First-principles data

At the DFT-HSE06 level, CuKF4 (C2/m) shows a volume of 14.7 A^3/atom.